rhombohedral Ca4Ag2InGa (space group R-3m) / HSE06 hybrid DFT / electronic density of states near the Fermi level (within about 0.2 eV): 0.520 states/eV per atom
tetragonal LaRhGe (space group I41md), (110)-oriented surface, 7.6-Å-thick slab / BEEF-vdW / electron work function: 3.68 eV